First-principles data

1. amorphous Si3N4 on monolayer MoS2: dielectric-dependent PBE0 (remark: a learned potential made the glass; this method failed its lab check) calculated insulator gap 4.655 eV
2. a-Be0.8Si0.2O1.2/single-layer WS2 heterojunction: dielectric-dependent PBE0 (remark: a learned potential made the glass; this method failed its lab check) calculated insulator gap 8.354 eV